Fe3As [P63/mmc, no. 194], (10-10) surface, 13.0 Å thick layer / PBEsol+DMFT / calculated energy gap: 0.0 eV
Al2Ga4N3As3 [R3, no. 146] / hybrid DFT (HSE06) / calculated energy gap: 0.0 eV
CdAuKS2 [P2/c, no. 13], (010) surface, 5.3 Å thick layer / r2SCAN+rVV10 / calculated energy gap: 2.4 eV
Ga4Al2PSb3As2 [P1] / DFT (r2SCAN) / calculated energy gap: 0.5 eV
Al2Se5 [C2/m, no. 12] / DFT (r2SCAN) / calculated energy gap: 1.6 eV
RuV8 [I4/mmm, no. 139], (101) surface, 11.2 Å thick layer / hybrid DFT (HSE06) / calculated energy gap: 0.0 eV
InCoSc2 [P4/mmm, no. 123] / vdW-DF2 / calculated energy gap: 0.0 eV
InFeTi2 [P4/mmm, no. 123] / DFT-LDA / calculated energy gap: 0.0 eV
In5Rh2Ba [Immm, no. 71], (010) surface, 19.5 Å thick layer / DFT (PBEsol) / calculated energy gap: 0.0 eV
CsGaSe2 [C2/c], (100) surface, 10.5 Å film / HISS / calculated energy gap: 3.4 eV
SnZrS3Se [Cm, no. 8], free-standing 2D crystal, thickness 1 layer / r2SCAN+rVV10 / calculated energy gap: 0.5 eV
Al3PAs2 [C2, no. 5], (100) surface, 17.8 Å thick layer / HISS / calculated energy gap: 1.9 eV
Zn2AgAu2Ca [P-3m1, no. 164] / hybrid DFT (HSE06) / calculated energy gap: 0.0 eV
Ca2AuGa [Amm2], (010) surface, 4.1 Å film / HISS / calculated energy gap: 0.0 eV
Sr3Bi2 [R-3c] / PBEsol+D3(BJ) / calculated energy gap: 0.5 eV
CoAsO4 [Imma] / DFT (PBEsol) / calculated energy gap: 1.2 eV
Zn2AgCu3Ge2Se8 [C2, no. 5] / hybrid DFT (HSE06) / calculated energy gap: 0.8 eV
PdNb2Zr2 [I4/mmm, no. 139], (101) surface, 9.8 Å thick layer / DFT (PBEsol) / calculated energy gap: 0.0 eV
BiPdCa, (110)-cut slab, ~7 Å thick, outermost Ca replaced by La / DFT (PBEsol) / calculated energy gap: 0.0 eV
PtNb, (100)-cut slab, ~9 Å thick, outermost Nb replaced by Ta / LDA (VWN) / calculated energy gap: 0.0 eV
Cd4S3Te [R3m], (11-20) surface, 10.6 Å film / HISS+SOC / calculated energy gap: 2.1 eV
CsAuClF2 [C2/m], (010) surface, 9.8 Å film / hybrid DFT (HSE06) / calculated energy gap: 2.8 eV
SnAu2Sb [R-3m, no. 166] / SOGGA / calculated energy gap: 0.0 eV
Ca6GaAl [I4/mmm], (100) surface, 7.9 Å film / HISS / calculated energy gap: 0.0 eV